{"formula": "AcPtBr", "sg": "P-3m1", "xc": "r2SCAN + spin-orbit coupling", "spin-splitting energy ΔE (VB) [meV]": 0.00, "spin-splitting parameter α of the valence band [eV Å]": 0.00, "spin splitting of the conduction band [meV]": 0.00, "k-linear conduction-band spin-splitting coefficient [eV Å]": 0.00}
{"formula": "La4Ir3Cu", "sg": "Pmm2", "xc": "r²SCAN", "rigidity modulus [GPa]": 20.2, "elastic modulus [GPa]": 56.0, "transverse contraction ratio": 0.39, "calculated density [g/cm3]": 10.3, "bulk modulus of elasticity [GPa]": 81.1, "A^U": 0.87}
{"formula": "Ba5Ga5Sn", "sg": "P-6m2", "xc": "r²SCAN", "5p-projected electron count per Ba site in the occupied bands": 6.0, "barycentre of the filled part of the Ba 5p band referenced to the Fermi energy [eV]": -14.25, "4s-projected electron count per Ga site in the occupied bands": 1.2, "barycentre of the filled part of the Ga 4s band referenced to the Fermi energy [eV]": -5.98, "4p-projected electron count per Ga site in the occupied bands": 2.6, "barycentre of the filled part of the Ga 4p band referenced to the Fermi energy [eV]": -2.46}
{"formula": "Rb4IrSbCl12", "sg": "P4/mmm", "xc": "r2SCAN+rVV10", "shortest Ir–Cl distance [angstrom]": 2.35, "shortest Sb–Cl distance [angstrom]": 2.42, "shortest Rb–Cl distance [angstrom]": 3.36}
{"formula": "Sc6Ru5Au", "sg": "Immm", "xc": "r²SCAN", "calculated band gap [eV]": 0.00}
{"formula": "Rh(SO4)F", "sg": "P-1", "xc": "r²SCAN", "avg. Bader charge (Rh) [e]": 1.62, "avg. Bader charge (S) [e]": 4.07, "avg. Bader charge (O) [e]": -1.28, "avg. Bader charge (F) [e]": -0.57}
{"formula": "SeF", "sg": "P1", "xc": "r2SCAN+rVV10 shifted to the HSE06 gap", "index of refraction at 589 nm for light polarized 28° from the c-axis": 2.07, "refractive index for 589 nm light polarised at an angle of 23° to the b-axis": 2.30, "principal refractive index at 589 nm (axis close to the bc-plane normal)": 2.73}
{"formula": "LaPdPtGa", "sg": "P-6m2", "xc": "r²SCAN", "avg. Bader charge (La) [e]": 1.60, "avg. Bader charge (Pd) [e]": -0.74, "avg. Bader charge (Pt) [e]": -1.23, "avg. Bader charge (Ga) [e]": 0.37}